Formula	Symmetry	System	Theory	Remark	Result
interstitial Al in amorphous InGaZnO4	-	charge +3, mean over cells	DD-PBE0 on r2SCAN geometries	not checked against measurements; a learned potential made the glass; a lower path may be missing	effective migration barrier over 10 Å, measured from the lowest site 3.37 eV
gas-phase dissociation ZnHEt → ZnEt + H	-	-	B2GP-PLYP-D3(BJ)//ωB97X-D3(BJ)	not checked against measurements	ΔE_diss(0 K) 3.21 eV
reaction Sc(NCO)3(g) + e⁻ → Sc(NCO)2⁻(g) + NCO(g)	-	-	B2GP-PLYP-D3(BJ)//ωB97X-D3(BJ)	not checked against measurements	thermodynamic energy threshold E_thr at 0 K 3.82 eV
the 180° domain wall on (100) in polar orthorhombic (Pca21) ZrO2	-	with the tetragonal pattern kept and the polar layers in register, strained across the polar axis by +1.5% along a and 0% along b	PBEsol	not checked against measurements	EDW 190.9 mJ/m²; rigid-wall hopping barrier for one step, O staying in its cation tetrahedron 83.0 mJ/m²; change in polarization across the wall, with oxygen staying in its cation tetrahedron 103.1 μC/cm2
beta-Si3N4	P63/m	Al on Si's site next to C on Si's site, charge 0, spin 1/2, about C1 symmetry, nucleus: Al with 4 N at 1.81 to 1.93 Å, part of the defect, 3.33 Å from the atom with the most spin	HSE06	the isotropic part lacks core polarization	smallest-magnitude principal component of A(²⁷Al) -3.22 MHz; intermediate-magnitude principal component of A(²⁷Al) -4.43 MHz; largest-magnitude principal component of A(²⁷Al) -4.81 MHz
gaseous SiCl(OMe)3	-	name: chlorotrimethoxysilane	r2SCAN-D4//ωB97X-D3(BJ)	not checked against measurements	IE_v 9.85 eV; adiabatic ionisation energy 9.41 eV
gas-phase reaction P(NMe2)3 → PH(NMe2)2 + MeN=CH2	-	-	ωB97M-V//PBE0-D3(BJ)	not checked against measurements	enthalpy of activation at 298 K (one step) 273.1 kJ mol⁻¹; single-step barrier height in Gibbs free energy at 298 K and 1 bar 272 kJ mol⁻¹; single-step barrier height in Gibbs free energy at 500 K and 1 bar 270 kJ mol⁻¹; single-step barrier height in Gibbs free energy at 700 K and 1 bar 269 kJ mol⁻¹
Si dangling bond (backed by three O) with As in place of the Si near the interface of SiO2 on Si(001)	-	3.1 Å into the amorphous SiO2 from interface 1	HSE06	one site in one model; not checked against measurements	passivation reaction energy (negative if exothermic) exchanging atoms with grey As and Si (Fermi level at mid-gap of Si) 1.61 eV
amorphous ternary oxide containing gallium and zinc in a mole ratio of 1 to 5	-	O atom (bonded to 4 Zn at 1.96 to 2.04 Å), defect-free, quenched sample 1	LAK on r2SCAN geometries	such values missed their lab check; a learned potential made the glass	¹⁷O quadrupole coupling C_Q (eQV_zz/h) 1.96 MHz
the gas-phase reaction MoO2Cl2(thf) → MoO2Cl2 + THF	-	thf: tetrahydrofuran	a collision-limit estimate on ωB97M(2)//PBE0-D3(BJ)	not checked against measurements	log10 of the upper-bound first-order rate constant (s⁻¹) in the high-pressure limit at 200 °C 12.0
Si32P4O74 model of phosphosilicate glass with one phosphorus atom per eight silicon atoms	-	reaction P=O + H2O → P(OH)-OH of one molecule with one P=O bond, at one 1.46 Å bond picked as typical, with the attacked P bonded to 4 O, and the double bond's O to 1 P	r2SCAN+rVV10	this method missed its lab check on reaction energies; the glass is a bond-switching model	reaction Gibbs energy at 25 °C and 1 bar partial pressure of each gas 0.89 eV; reaction Gibbs energy at 400 °C and 1 bar partial pressure of each gas 1.52 eV; reaction Gibbs energy at 900 °C and 1 bar partial pressure of each gas 2.32 eV
single gas-phase pair of neutral Li and Cr atoms	-	lowest electronic state found, relative to the separate atoms	scalar-relativistic CCSD(T)	not checked against measurements; less sure, as one determinant describes the pair poorly	interatomic potential energy U(r) at r = 1.4 Å 3.815 eV; interatomic potential energy U(r) at r = 1.5 Å 2.550 eV; interatomic potential energy U(r) at r = 1.6 Å 1.611 eV; interatomic potential energy U(r) at r = 1.8 Å 0.346 eV; interatomic potential energy U(r) at r = 2 Å -0.394 eV; interatomic potential energy U(r) at r = 2.2 Å -0.795 eV
amorphous In-Ga-Zn oxide (In:Ga:Zn = 10:1:1)	-	O atom (bonded to 3 In; 2.68 Å from the defect) at an O vacancy holding two H (charge 0; as two H on metals; the missing O was bonded to 4 In; nearest metals In at 2.1 Å, In at 2.2 Å, In at 2.3 Å, In at 2.3 Å and In at 3.4 Å)	r²SCAN	such values missed their lab check; a learned potential made the glass; the sign means little, as η is near 1	¹⁷O quadrupole coupling C_Q (eQV_zz/h) -4.50 MHz; quadrupolar asymmetry parameter ηQ 0.99
single gas-phase pair of neutral O and Ge atoms	-	lowest electronic state found, head-on collision, by centre-of-mass energy	scalar-relativistic Hartree-Fock	not checked against measurements	minimum internuclear distance at a collision energy of 1 eV 1.309 Å; minimum internuclear distance at a collision energy of 3 eV 1.265 Å; minimum internuclear distance at a collision energy of 10 eV 1.165 Å; minimum internuclear distance at a collision energy of 30 eV 1.022 Å; minimum internuclear distance at a collision energy of 100 eV 0.813 Å; minimum internuclear distance at a collision energy of 300 eV 0.592 Å
amorphous Al2O3	-	reaction Al-O + H2O → Al-OH + H-O of one molecule with one Al-O bond, lowest found in a search over such bonds	rev-vdW-DF2 on r2SCAN+rVV10 geometries	barely checked against measurements; a learned potential made the glass; probably about 0.2 eV too low, to judge by coupled cluster on molecules; the search is unsure in glasses with a metal; includes a lasting rearrangement of the glass	relative TS energy ΔETS (w.r.t. the gas-phase reactant and guest-free glass) -0.78 eV
association complex formed by ScCl3 and SiH(CH3)3 in the gas phase before they exchange ligands to yield ScHCl2 and SiCl(CH3)3	-	singlet	PW6B95-D3(BJ)//ωB97X-D3(BJ)	not checked against measurements	H − H(separated reactants) at 298 K -75.5 kJ mol⁻¹